Calculated properties

crystal  case  functional  remark  result
Ag replacing Cu at the (211) twin in θ CuAl2  1 solute atom per 0.74 nm²  r²SCAN  not checked against measurements  change in ideal work of separation per segregant atom, Rice-Wang thermodynamic model, segregant at its most favourable site on either fracture surface (negative if embrittling) -0.71 eV; ΔW_sep (solute at its lowest-energy fracture-surface site) -0.15 J m⁻²; ΔE_seg,surf vs substitutional site in bulk CuAl2, most stable site on either fracture surface, negative if bound -0.88 eV
Mn replacing Ni at the coincidence interface between NiAl(110) and Ru(0001)  one solute per 0.93 nm² of interface, lattice-matched at 8:15 surface cells with a 30° twist, mismatch strain of -0.2% and -2.2% taken up by Ru  PBEsol  the same calculation in r2SCAN missed its lab check; an idealized interface, with no sites tried inside the Ru; the conductor would break within itself first  Δ(2γ_int) per solute atom in the Rice-Wang model, solute on the NiAl fracture surface (negative = embrittling) 0.47 eV
Rh at the Σ5 (210)[001] symmetric tilt grain boundary in bcc Mo  one solute atom per 0.89 nm²  RPBE  only its sign in r2SCAN was checked against measurements; the fracture surfaces are metastable  change in ideal work of separation per segregant atom, Rice-Wang thermodynamic model, segregant at its most favourable site on either fracture surface (negative if embrittling) -0.45 eV
Mo-for-Ni substitution at the NiAl(110)‖bcc-Ta(110) coincidence interface  one solute per 0.70 nm² of interface, lattice-matched at 2:3 surface cells with a 0° twist, mismatch strain of 0.1% and 0.1% taken up by Ta  RPBE  the same calculation in r2SCAN missed its lab check; an idealized interface, with no sites tried inside the Ta; the conductor would break within itself first  Δ(2γ_int) per solute atom in the Rice-Wang model, solute on the NiAl fracture surface (negative = embrittling) 0.60 eV
Cu replacing Sc at the coincidence interface between Al3Sc(111) and Ru(0001)  one solute per 0.87 nm² of interface, lattice-matched at 3:13 surface cells with a 16.1° twist, mismatch strain of 2.7% and 2.7% taken up by Ru  PBEsol  the same calculation in r2SCAN missed its lab check; an idealized interface, with no sites tried inside the Ru; the conductor would break within itself first  Rice-Wang strengthening energy per solute atom (positive = strengthening, negative = embrittling), solute remaining on the Ru surface 1.89 eV
W replacing Al at the coincidence interface between Al3Sc(111) and Ti(0001)  one solute per 0.87 nm² of interface, lattice-matched at 1:4 surface cells with a 0° twist, mismatch strain of -1.6% and -1.6% taken up by Ti  r²SCAN  this method missed its lab check; an idealized interface, with no sites tried inside the Ti; the conductor would break within itself first  Δ(2γ_int) per solute atom in the Rice-Wang model, solute on the Al3Sc fracture surface (negative = embrittling) 0.15 eV; change in interfacial work of separation ΔW_sep per area, solute on the Al3Sc side after fracture 0.03 J m⁻²
Cu at the Σ9 (114)[1-10] symmetric tilt grain boundary in fcc Ir  one solute atom per 1.25 nm²  PBEsol  only its sign in r2SCAN was checked against measurements; the parted cell's thin grains changed as it relaxed  change in ideal work of separation per segregant atom, Rice-Wang thermodynamic model, segregant at its most favourable site on either fracture surface (negative if embrittling) -0.47 eV
Ga impurity at the Mo(110)/bcc-Ta(110) coincidence-site-lattice interface  one solute per 0.63 nm² of interface, lattice-matched at 9:8 surface cells with a 19.5° twist, mismatch strain of 1.1% and 1.1% taken up by Ta  PBEsol  the same calculation in r2SCAN missed its lab check; an idealized interface, with no sites tried inside the Ta; an atom of the conductor has entered the other material  Rice-Wang strengthening energy per solute atom (positive = strengthening, negative = embrittling), solute remaining on the Ta surface -1.16 eV
Ga at the Cu/TaN coincidence phase boundary, (111) plane of Cu against the Ta-terminated (0001) plane of WC-type TaN  interfacial solute density of one atom per 0.66 nm², 4:3 surface cells in coincidence at 30°, TaN side strained by -0.6% and -0.6%  RPBE  the same calculation in r2SCAN missed its lab check; an idealized interface, with no sites tried inside the TaN; the conductor would break within itself first  Δ(2γ_int) per solute atom in the Rice-Wang model, solute on the TaN fracture surface (negative = embrittling) -0.28 eV
Ti occupying Al sites at the coincidence-lattice interface of Al3Sc(111) against N-terminated TaN(0001) (WC structure)  interfacial solute density of one atom per 0.87 nm², 1:4 surface cells in coincidence at 0°, TaN side strained by -1.6% and -1.6%  r²SCAN  this method missed its lab check; an idealized interface, with no sites tried inside the TaN; a lower, rearranged form isn't counted; may not be fully relaxed; the conductor would break within itself first; the fracture surfaces are metastable  Δ(2γ_int) per solute atom in the Rice-Wang model, solute on the Al3Sc fracture surface (negative = embrittling) 1.20 eV; change in interfacial work of separation ΔW_sep per area, solute on the Al3Sc side after fracture 0.22 J m⁻²
TiSi2 (Strukturbericht C54), (113) twin boundary, Ag on Ti site  boundary solute density of one atom per 0.72 nm², a, b and c assigned from shortest to longest axis  r²SCAN  not checked against measurements; may depend strongly on the coverage; the fracture surfaces are metastable  ΔW_sep per solute atom (Rice-Wang), as-cleaved solute site, negative for embrittlement -0.45 eV; areal change in separation energy caused by the solute, with no solute rearrangement to other sites on the fracture surface -0.10 J m⁻²; FS segregation energy of the solute from a substitutional site in bulk TiSi2, solute remaining at the site exposed by cleavage (negative = bound) -2.05 eV
Sn solute at the CSL-matched Mo(110)‖Ti(0001) interface  one solute per 1.05 nm² of interface, lattice-matched at 15:14 surface cells with a 0.4° twist, mismatch strain of 1.4% and -0.6% taken up by Ti  PBEsol  the same calculation in r2SCAN missed its lab check; an idealized interface, with no sites tried inside the Ti; the partner has distorted; a lower, rearranged form isn't counted  Rice-Wang strengthening energy per solute atom (positive = strengthening, negative = embrittling), solute remaining on the Mo surface -1.73 eV
F in fcc Cu at the Σ = 11 symmetric tilt boundary, GB plane (332), rotation axis [1-10]  1 solute atom per 1.20 nm²  PBEsol  only its sign in r2SCAN was checked against measurements  change in ideal work of separation per segregant atom, Rice-Wang thermodynamic model, segregant at its most favourable site on either fracture surface (negative if embrittling) -2.07 eV
C54 TiSi2(001)/3C-SiC(111) (Si-terminated) coincidence interface with Mo at a substitutional Si site  area per solute 0.59 nm², commensurate at 3:7 surface cells, twist angle of 10.7°, in-plane strains of 1.6% and 1% in SiC, lattice axes labelled a < b < c  PBEsol  the same calculation in r2SCAN missed its lab check; an idealized interface, with no sites tried inside the SiC  Δ(2γ_int) per solute atom in the Rice-Wang model, solute on the TiSi2 fracture surface (negative = embrittling) 0.66 eV
phosphorus solute at the Σ5 (210)[001] coincidence-site-lattice symmetric tilt boundary in bcc tungsten  1 solute atom per 0.90 nm²  r²SCAN  only its sign was checked against measurements; may depend strongly on the coverage  ΔW_sep per solute atom (Rice-Wang), as-cleaved solute site, negative for embrittlement -0.98 eV; areal change in separation energy caused by the solute, with no solute rearrangement to other sites on the fracture surface -0.17 J m⁻²
substitutional Si on the Ni sublattice at the NiAl(110)/N-terminated wurtzite AlN(000-1) coincidence interface  interfacial solute density of one atom per 0.93 nm², 8:11 surface cells in coincidence at 12.4°, AlN side strained by 3.7% and -2.7%  PBEsol  the same calculation in r2SCAN missed its lab check; an idealized interface, with no sites tried inside the AlN; the conductor would break within itself first  Δ(2γ_int) per solute atom in the Rice-Wang model, solute on the NiAl fracture surface (negative = embrittling) -0.30 eV